Calculated properties

orthorhombic ordered W0.75Mo0.25C (space group Cmm2)
functional: revTPSS
energy of formation: -0.27 eV/atom